Calculated properties

MoSSe (P6̄m2, hexagonal), +2.25% shear deformation between [112̄0] and [11̄00]
functional: GFN1-xTB (tight binding)
remark: doubtful
hole conductivity effective mass (directional harmonic mean): 1.465 mₑ

BaCdF4 (R-3m)
functional: GGA-PBEsol
remark: doubtful
hole conductivity effective mass (directional harmonic mean): 5.234 mₑ

LiBiO3 (R-3c)
functional: GGA-PBEsol
remark: doubtful
hole conductivity effective mass (directional harmonic mean): 2.894 mₑ

Ge6SeTe5 (Cm), +2% biaxial strain in the (001) plane, other dimensions held
functional: LDA
hole conductivity effective mass (directional harmonic mean): 0.196 mₑ
ΔE vs. the undeformed cell: 6.233 meV atom⁻¹
average in-plane normal stress (+ tensile, − compressive): 1.877 GPa

Al₂GeO₄ (Fd3̄m, cubic)
functional: GGA-PBE
remark: doubtful
hole conductivity effective mass (directional harmonic mean): 1.200 mₑ

Hf2TiSnS8, sheet, +1% uniaxial strain in its plane, at right angles to a shortest lattice vector
functional: GGA-PBE
hole conductivity effective mass (directional harmonic mean): 0.330 mₑ

ordered Hf₀.₅Zr₀.₅Cl₄ (P2, monoclinic), +0.75% isotropic strain within the (001) plane
functional: r²SCAN+D3(BJ)
remark: doubtful
hole conductivity effective mass (directional harmonic mean): 1.992 mₑ

ordered SnS₀.₅Se₁.₅ (P3̄m1, trigonal), -1% isotropic strain within the (0001) plane
functional: r²SCAN+D3(BJ)
hole conductivity effective mass (directional harmonic mean): 0.536 mₑ
ΔE vs. the undeformed cell: 2.307 meV atom⁻¹
average in-plane normal stress (+ tensile, − compressive): -1.441 GPa